| compound | symmetry | case | theory | remark | result |
|---|---|---|---|---|---|
| Zr$_4$CuHg | P4/mmm, tetragonal | - | DFT (PBE) | - | calculated band gap 0.00 eV |
| monoclinic HfO2 | P21/c | (001) surface, 7.8 Å film | DFT (PBEsol) | doubtful: the cells may differ in a second way, such as a distortion that only some of them made, so their differences needn't come from the stated change | ionization energy 7.22 eV |
| B$_4$N$_3$As | Pmm2, orthorhombic | - | r2SCAN meta-GGA | - | lattice constant a 2.775 Å; lattice constant b 5.631 Å; lattice constant c 3.911 Å |
| In$_2$GaAs$_2$Sb(11$\bar{2}$0) surface | P3m1, trigonal | 4.3 Å film | PET-OMat-S (machine-learned potential) | - | surface energy 0.30 J/m2 |
| BiNbO4 | Pmn21 | - | DFT (PBEsol) | - | mean electron mass 1.04 m_e |
| diamond cubic Si | Fd-3m | (110) surface, 3.8 Å film, hydrogen-capped | rSCAN | - | electron affinity 2.93 eV |
| Th$_2$Ag(101) surface | I4/mcm, tetragonal | 9.1 Å film | r2SCAN meta-GGA | - | mean distance to the nearest neighbour 3.082 Å; distance between the film's outermost nuclei 7.312 Å; shortest distance between two atoms 2.831 Å |
| Li2TaNbO6 | R-3 | - | vdW-DF-C09 | - | calculated widest gap near the Fermi level 2.659 eV; calculated gap between filled and empty levels 2.659 eV |
| ReSTe(001) surface | F$\bar{4}$3m, cubic | 10.0 Å film | DFT (PBE) | doubtful: it includes the strain energy of another functional's geometry | surface energy 0.47 J/m2 |
| CsCl-type CsH(110) surface | - | 13.6 Å film | DFT (PBEsol) | - | electron affinity 0.69 eV |
| PtNiAl$_3$ | P3m1, trigonal | - | DFT (PBE) | - | volume 15.2 Å³/atom |
| GaBAs$_2$ | P$\bar{4}$m2, tetragonal | silicon substitutional on gallium (Si$_\text{Ga}$), 25% Si | DFT (PBE) | - | lattice constant a 3.704 Å; lattice constant c 5.387 Å; mean distance from the doped site to its 4 nearest neighbours 2.409 Å; change in volume per atom -0.649 % |
| wurtzite InSb(11$\bar{2}$0) surface | - | 4.6 Å film | DFT-LDA | doubtful: it includes the strain energy of another functional's geometry | surface energy 0.42 J/m2 |
| beta-ZrNI | - | neutral zirconium vacancy (V$_\text{Zr}$), 24-atom cell | RPBE | doubtful: the moment doesn't fit the electron count, so bands are partly filled on this k-mesh | calculated widest gap near the Fermi level 1.282 eV; calculated gap between filled and empty levels 0.000 eV |
| GeSb$_2$Te$_4$(10$\bar{1}$1) surface | R$\bar{3}$m, rhombohedral | 11.0 Å film | r2SCAN meta-GGA | - | surface energy 0.19 J/m2 |
| PbTiO$_3$ | P$\bar{1}$, triclinic | antimony substitutional on lead (Sb$_\text{Pb}$), 1 in 8 | DFT (PBEsol) | doubtful: it includes the strain energy of another functional's geometry | substitution energy 1.28 eV |
| α-LiAlO$_2$(11$\bar{2}$0) surface | R$\bar{3}$m, rhombohedral | 5.6 Å film | PBE0@PBE | - | electron affinity 1.74 eV |
| ordered CdTe$_{0.5}$Se$_{0.5}$ | P$\bar{4}$m2, tetragonal | - | PET-MAD-S 1.6 (machine-learned potential) | - | transverse speed of sound in a polycrystal 1.558 km/s; elastic Debye temperature 164.3 K |
| ordered Cs$_{0.5}$K$_{0.5}$Br$_{0.5}$I$_{0.5}$ | Pmm2, orthorhombic | neutral potassium vacancy (V$_\text{K}$), under +1% of biaxial strain in the (100) plane (on the ordered crystal's own axes), 32-atom cell | HSE06 hybrid DFT | - | calculated widest gap near the Fermi level 4.999 eV; largest spin moment on one atom 0.117 μB |
| ordered CdS$_{0.5}$Se$_{0.5}$ | P4/mmm, tetragonal | iodine substitutional on sulfur (I$_\text{S}$), 1 in 8 | PET-OMAD-S (machine-learned potential) | - | substitution energy 0.10 eV |
| MgIn$_2$S$_4$ | I4$_1$/amd, tetragonal | sodium substitutional on magnesium (Na$_\text{Mg}$), 1 in 4 | DFT (PBEsol) | doubtful: the moment doesn't fit the electron count, so bands are partly filled on this k-mesh | net spin moment of the cell 0.720 μB; largest spin moment on one atom 0.084 μB |
| Hf2TiN3 | Immm | (010) surface, 4.5 Å film | DFT (PBE) | - | mean distance to the nearest neighbour 2.177 Å; distance between the film's outermost nuclei 2.541 Å; shortest distance between two atoms 2.173 Å |
| Cs$_2$PtC$_2$(11$\bar{2}$0) surface | P$\bar{3}$m1, trigonal | 11.5 Å film | HSE06@PBE | - | electron affinity 1.02 eV |
| half-Heusler TaRuSb | - | tungsten substitutional on tantalum (W$_\text{Ta}$), 1 in 8 | DFT (PBEsol) | - | lattice constant a 6.115 Å; mean distance from the doped site to its 4 nearest neighbours 2.618 Å; change in volume per atom -0.380 % |